Q: What does DFT (PBEsol) give for ZrWMo2 in No. 225?
A: The stiffness matrix element C44 is 63.88 GPa, the directionally averaged bare plasma frequency is 7.888 eV, the bulk resistivity × MFP, directional mean is 6.387 10⁻¹⁶ Ω m², the ν (Hill average) is 0.342, the aggregate compressional wave velocity VP is 5.383 km s⁻¹ and the polycrystalline transverse sound velocity is 2.639 km s⁻¹.

Task: estimate the DFT (PBEsol) result for ordered Hf0.5Zr0.5O2 in No. 65.
Answer: average volume per atom 12.6 Å^3/atom

Task: estimate the PET-MAD-S 1.6 (machine-learned potential) result for SrBrI in No. 129.
Answer: formation energy from the elements -2.32 eV atom⁻¹

Q: What does DFT (PBEsol) give for Ti4Mo4C3N in No. 107?
A: The formation energy from the elements is -0.74 eV atom⁻¹.